First-principles data

KLuSe2 (#164) by DFT (r2SCAN) -> lowest optical phonon at the zone centre (negative if imaginary) 80.99 cm⁻¹, mean electronic relative permittivity 4.967, long-wavelength refractive index (mean over directions) 2.229, birefringence (extraordinary less ordinary index) -0.288
NaGaAs (#12), +1.12% shear deformation between [001] and [010] by hybrid DFT (HSE06) -> lowest optical phonon at the zone centre (negative if imaginary) 83.46 cm⁻¹
AlN (#160), +1.6% uniaxial strain parallel to [0001] by DFT (r2SCAN) -> lowest optical phonon at the zone centre (negative if imaginary) 143.0 cm⁻¹, mean lattice thermal conductivity at 300 K 214.3 W/(m K), lattice thermal conductivity across the c axis at 300 K 238.9 W/(m K), mean lattice thermal conductivity at 300 K with a single isotope of each element 214.6 W/(m K); vs experiment: unstrained AlN (P63mc): thermal conductivity 170 W/(m K) (packaging material), thermal conductivity 260 W/(m K) (ceramic, >99.8% purity)
Zr3Pt2RuZn3 (P-62m) by PET-OMAD-S (machine-learned potential) -> lowest optical phonon at the zone centre (negative if imaginary) 89.98 cm⁻¹
CaZnAl (#74) by DFT (PBEsol) -> lowest optical phonon at the zone centre (negative if imaginary) 108.3 cm⁻¹, electron-phonon coupling constant λ 0.366, electrons' mean free path at 300 K 9.023 nm
CsKRb2Mg4As4 (I4mm) by DFT (PBEsol) -> lowest optical phonon at the zone centre (negative if imaginary) 61.58 cm⁻¹
ZrGeO4 (I-4m2) by DFT (r2SCAN) -> lowest optical phonon at the zone centre (negative if imaginary) 155.2 cm⁻¹
Nb2W3 (R-3m) by hybrid DFT (HSE06) -> lowest optical phonon at the zone centre (negative if imaginary) 160.6 cm⁻¹